Calculated properties

Within HSE, the thallium calcium tin chloride Tl$_2$CaSnCl$_6$ (R3) is found to have a theoretical VBM–CBM gap of 4.01 eV.